First-principles data

- Ta2NbAsO10 (Amm2): PET-MAD-S 1.6 (machine-learned potential) lowest optical phonon at the zone centre (negative if imaginary) 51.28 cm⁻¹
- NaBiRu2O6 (P4/mmm): MACE-MPA-0 (machine-learned potential) formation energy -1.16 eV/atom
- ZrTiSiGe (Pmm2), +3% uniaxial strain along [100], other dimensions held: DFT (PBEsol) mean distance to the nearest neighbour 2.723 Å, shortest distance from Ge to its first shell of neighbours 2.723 Å, longest distance from Ge to its first shell of neighbours 3.013 Å
- InGaAlN3 (Imm2), +3.6% biaxial strain in the (001) plane: DFT (PBEsol) hole mass (harmonic mean over directions) 0.362 m_e, energy relative to the unstrained cell 18.88 meV/atom, mean in-plane stress, positive in tension 6.608 GPa
- hcp iridium, +2% biaxial strain in the (0001) plane: PET-MAD-S 1.6 (machine-learned potential) (remark: without LO-TO splitting) highest zone-center phonon frequency 205 cm-1
- tin(II) fluoride (P41212), +1% biaxial strain in the (110) plane: r2SCAN meta-GGA (remark: doubtful: it includes the strain energy of another functional's geometry) energy relative to the unstrained cell 2.105 meV/atom
- Cs2CaH2Cl2 (P4/mmm): r2SCAN+D3(BJ) computed smallest direct gap 4.377 eV
- TiCrC2 (R-3m): PET-OMat-S (machine-learned potential) (remark: without LO-TO splitting) highest zone-center phonon frequency 690 cm-1